Calculated properties

Calculations on monoclinic GeSiO4 (space group P2/c, No. 13) with DFT-r2SCAN yield a bulk modulus of 294 GPa. Calculations on tetragonal Ta6LiO6 (space group P4/mmm, No. 123) with DFT-r2SCAN yield a bulk modulus of 267 GPa.